Simulation summary

YZr4Ru5 [P4/mmm] was studied in MS0, where its density of states within about 0.4 eV of the Fermi level equals 0.275 states/eV per atom. The neutral hydrogen interstitial (H_i) in Y8SbAs3Te4 [R-3m] (pure-element reservoirs, 32-atom supercell) was studied in r²SCAN, where its defect formation energy equals 0.05 eV.